MACE-MPA-0 (machine-learned potential) gives ordered BeZn$_{0.75}$Cd$_{0.25}$S$_{0.5}$Te$_{1.5}$ in Fmm2 a volume of 24.6 Å³/atom.
r2SCAN gives an ordered Mg$_{0.4}$Zn$_{0.6}$Se$_{0.4}$Te$_{0.6}$(11$\bar{2}$0) slab in R3m (6.4-Å-thick slab) a surface energy of 0.37 J/m2.
HSE06 gives a neutral selenium vacancy (next to 3 Sn) in a sheet of TaSn$_2$Se$_6$ (cell size N$_{atoms}$ = 27) a work function of 5.31 eV.
HSE06 predicts that a (10$\bar{1}$0)-oriented film of LuAgSn (~8 Å thick, outermost Ag replaced by Li) has a density of states within about 0.2 eV of the Fermi level of 0.487 states/eV per atom.